DFT results

At the r²SCAN level, GaMo4Se4S4 (space group F-43m) (remark: the magnetic order is undecided) shows a maximum on-site magnetic moment of 0.18 μ_B, a saturation magnetisation μ_0M_s of 0.05 T and an energetic preference for ferromagnetism over the lowest-lying alternative ordering of 1 meV per magnetic atom.

At the DD-r2SCANH with spin-orbit coupling level, orthorhombic SrSnO3 (space group #62) shows an energy by which the lowest direct gap exceeds the band gap with the DD-r2SCANH functional of 0.04 eV.

According to r2SCAN+U, AlW3O8 (space group #2) has a maximum on-site magnetic moment of 0.77 μ_B, a saturation magnetisation μ_0M_s of 0.00 T and an energetic preference for ferromagnetism over the lowest-lying alternative ordering of -74 meV per magnetic atom.

According to r2SCAN+rVV10, rock salt BaPo has a modulus of rigidity of 17 GPa and an elastic modulus of 43 GPa.

According to r²SCAN, Li2La3Al9 (space group #71) has an RMS Fermi velocity vF,rms of 4.55 10⁵ m/s, a plasma frequency along the a axis of 2.51 eV, a plasma frequency ωp along b of 3.27 eV and a plasma energy along the c direction of 3.00 eV.

According to r²SCAN, CaZr4O9 (space group #12) has a magnetic moment of 0.00 μ_B/atom.

At the a learned potential (on structures that it relaxed and DFT didn't) level, ilmenite-type MgSnO3 (space group R-3) (ion: O, by: vacancy, directions: 1) shows an activation energy for oxygen migration by the vacancy mechanism along the most favourable path, from a machine-learned interatomic potential of 1.21 eV.

According to r²SCAN, a (10-10)-oriented Mo4N3 surface (space group #194) has a WF of 4.92 eV.

At the r2SCAN+rVV10 level, a (190)-oriented LiHgI3 surface (space group #36) (remark: perhaps lowered by a distortion) shows a surface energy γ of 0.18 J m-2.

At the r²SCAN level, the (111) surface of VNiGe (space group Pnma) shows a surface energy γ of 2.10 J m-2.

According to r²SCAN, Ba8Sr2Au3RhO16 (space group #25) (remark: the magnetic order is undecided) has a magnetic moment of 0.07 μ_B/atom.

At the r²SCAN level, a (101)-oriented CoIr8 surface (space group #139) shows a WF of 5.15 eV.

At the r²SCAN level, NbCoRu (space group #40) (ISPIN = 1) shows a formation enthalpy of 0.07 eV/atom.

At the r²SCAN level, Ti2Ge3Si (space group #20) shows a minimum plasma energy ħω_p over all directions of 4.70 eV, an ωp (maximum over directions) of 5.15 eV, a plasma frequency along the a axis of 5.15 eV, a plasma frequency ωp along b of 4.70 eV, a plasma energy along the c direction of 4.70 eV and an RMS Fermi velocity vF,rms of 6.36 10⁵ m/s.

At the HSE06 with spin-orbit coupling where it matters, over all directions level, Ba8Zr3Sb4O24 (space group #164) (carriers: electrons) shows a me* of 0.78 m_e.

At the the study of adsorption in HSE06+D4 (starting from r2SCAN's structures) level, the (021) surface of TiCu3 (space group Pmmn) shows a ΔE_ads of S (HSE06-D4) of -2.98 eV.